Computed values

[HSE06] m-HfO2, In_Hf–N_O pair, charge +3, spin 1/2, on the O site with 3 Hf at a mean 2.08 Å, about C1 symmetry, nucleus: Hf with 7 O at 2.02 to 2.24 Å and 1 N at 2.58 Å, 2.58 Å from the atom with the most spin (remark: the isotropic part lacks core polarization): isotropic component of the ¹⁷⁷Hf hyperfine tensor = 14.9 MHz, axial part (A∥ − A_iso)/2 of the ¹⁷⁷Hf hyperfine tensor = 1.04 MHz
[HSE06] ordered Hf0.5Zr0.5O2 (space group Pc, No. 7), Al_Zr–La_Zr pair, polar orthorhombic phase, Hf and Zr in alternate (001) planes, charge -1, spin 1/2, about C1 symmetry, nucleus: Hf with 7 O at 2.05 to 2.21 Å, 2.21 Å from the atom with the most spin (remark: this charge is never the stable one; the isotropic part lacks core polarization): isotropic component of the ¹⁷⁷Hf hyperfine tensor = -23.3 MHz, axial part (A∥ − A_iso)/2 of the ¹⁷⁷Hf hyperfine tensor = -0.68 MHz
[HSE06] zircon-type HfSiO4, Al_Si–Y_Hf pair, charge -1, spin 1/2, about Cs symmetry, nucleus: Hf with 8 O at 2.09 to 2.26 Å, 2.26 Å from the atom with the most spin (remark: the isotropic part lacks core polarization): isotropic component of the ¹⁷⁷Hf hyperfine tensor = -13.4 MHz, axial part (A∥ − A_iso)/2 of the ¹⁷⁷Hf hyperfine tensor = -0.58 MHz